crystal; symmetry; system; method; remark; result
HfSiO4; I41/amd; Ni_Hf center, net spin moment: 2 μB for charge 0, 3 μB for charge -1; HISS; -; "total mass-weighted distortion ΔQ (0/-1) 7.10 amu^½ Å; maximum atomic displacement between charge states 0 and -1 1.01 angstrom"
diamond cubic Si; -; Sn_Si-C_i associate, net spin moment: 1 μB for charge +1, 0 μB for charge 0; HSE06 hybrid DFT; -; "total mass-weighted distortion ΔQ (+1/0) 1.02 amu^½ Å; maximum atomic displacement between charge states +1 and 0 0.11 angstrom"
beta-Si3N4; -; V_Si-H_i associate, total magnetic moment 0 μB for q = +1 and 1 μB for q = 0, metastable configuration at q = 0; r2SCAN meta-GGA; "the same atoms are lower as another defect; the spin is unsure"; "total mass-weighted distortion ΔQ (+1/0) 1.60 amu^½ Å; maximum atomic displacement between charge states +1 and 0 0.32 angstrom"
rhombohedral LaAlO3; R-3c; vacancy of La, net spin 5 μB at charge +2 and 4 μB at charge +1; HSE06 hybrid DFT; -; "total mass-weighted distortion ΔQ (+2/+1) 3.33 amu^½ Å; maximum atomic displacement between charge states +2 and +1 0.23 angstrom"
wurtzite GaN; -; Mn_Ga-H_i associate, net spin moment: 3 μB for charge +2, 4 μB for charge +1; HISS; the pair isn't bound at some charges; "total mass-weighted distortion ΔQ (+2/+1) 1.82 amu^½ Å; maximum atomic displacement between charge states +2 and +1 0.14 angstrom"
zinc-blende ZnS; F-43m; Ge on Zn's site, net spin 0 μB at charge +2 and 1 μB at charge +1; DD-r2SCAN; -; "total mass-weighted distortion ΔQ (+2/+1) 2.44 amu^½ Å; maximum atomic displacement between charge states +2 and +1 0.17 angstrom"
β-Ga2O3; C2/m; Pb_Ga center, Ga sublattice position coordinated by 6 O atoms, mean separation 2.00 Å, total spin magnetization 0 μB (charge state +1), 1 μB (charge state 0); HISS; one charge is never the lowest (negative U); "total mass-weighted distortion ΔQ (+1/0) 2.47 amu^½ Å; maximum atomic displacement between charge states +1 and 0 0.19 angstrom"
4H-SiC; P63mc; P on C's site next to interstitial C, on the quasi-cubic site of C, net spin 1 μB at charge +2 and 0 μB at charge +1, in a metastable form at charge +1; DD-r2SCAN; the pair isn't bound at some charges; "total mass-weighted distortion ΔQ (+2/+1) 1.46 amu^½ Å; maximum atomic displacement between charge states +2 and +1 0.32 angstrom"
alpha-Al2O3; R-3c; Pt_i center, total magnetic moment 1 μB for q = -1 and 0 μB for q = -2, metastable configuration at q = -2; HSE06 hybrid DFT; one charge is never the lowest (negative U); "total mass-weighted distortion ΔQ (-1/-2) 4.20 amu^½ Å; maximum atomic displacement between charge states -1 and -2 0.53 angstrom"
monoclinic HfO2; -; Ba_Hf-F_O associate, O sublattice position coordinated by 3 Hf atoms, mean separation 2.08 Å, total spin magnetization 0 μB (charge state +1), 1 μB (charge state 0); HISS; one charge is never the lowest (negative U); "total mass-weighted distortion ΔQ (+1/0) 4.68 amu^½ Å; maximum atomic displacement between charge states +1 and 0 0.46 angstrom"
HfZrO4; Pc; V_O-V_Zr associate, O site, CN = 2 Hf + 1 Zr, ⟨d⟩ = 2.11 Å, M = 0 μB (q = +2) and 1 μB (q = +1), metastable geometry for q = +2; HISS; a lower electronic state was found; "total mass-weighted distortion ΔQ (+2/+1) 5.80 amu^½ Å; maximum atomic displacement between charge states +2 and +1 1.13 angstrom"
2H-AlN; -; Mg_Al-V_Al associate, net spin moment: 2 μB for charge 0, 3 μB for charge -1; r2SCAN meta-GGA; "the spin is unsure; may be a broken-symmetry spin state"; "total mass-weighted distortion ΔQ (0/-1) 0.81 amu^½ Å; maximum atomic displacement between charge states 0 and -1 0.07 angstrom"
hexagonal La2O3; P-3m1; C_O center, net spin moment: 2 μB for charge +2, 1 μB for charge +1; r2SCAN meta-GGA; one charge is never the lowest (negative U); "total mass-weighted distortion ΔQ (+2/+1) 3.07 amu^½ Å; maximum atomic displacement between charge states +2 and +1 0.29 angstrom"
bixbyite Y2O3; -; Si_Y center, Y sublattice position coordinated by 6 O atoms, mean separation 2.28 Å, total spin magnetization 0 μB (charge state +1), 1 μB (charge state 0); HISS; one charge is never the lowest (negative U); "total mass-weighted distortion ΔQ (+1/0) 2.62 amu^½ Å; maximum atomic displacement between charge states +1 and 0 0.15 angstrom"
C; Fd-3m; B on C's site next to interstitial H, net spin 1 μB at charge -1 and 0 μB at charge -2; HISS; the pair isn't bound at some charges; "total mass-weighted distortion ΔQ (-1/-2) 0.35 amu^½ Å; maximum atomic displacement between charge states -1 and -2 0.08 angstrom"
near-interface H interstitial in the o-Hf0.5Zr0.5O2(100)/a-SiO2 stack; -; 6.4 Å deep in the amorphous SiO2 measured from interface #1, number of bonds: 1 to O for charge +1 e, 1 to Si for charge -1 e; HSE06 hybrid DFT; "one site in one model; its depth differs with its charge; this method missed its lab check; includes rebonding"; mass-weighted distortion ΔQ (+1/-1) 8.7 amu^½ Å